{"formula": "Ba3NiO4", "sg": "R-3c", "case": "-1.2% uniaxial strain along [11-20]", "xc": "GGA-PBEsol", "cell volume per atom [Å³/atom]": 17.8}
{"formula": "Cd2Pb2PSb3", "sg": "C2", "xc": "r2SCAN meta-GGA", "average distance d_avg from Pb to the 4 nearest atoms [Å]": 2.855}
{"formula": "BiRuNb", "sg": "F-43m", "xc": "HSE06 hybrid DFT", "calculated direct gap Eg,dir [eV]": 2.232}
{"formula": "Cu4AgRh", "sg": "F-43m", "xc": "HSE06 hybrid DFT", "ΔHf [eV/atom]": 0.10}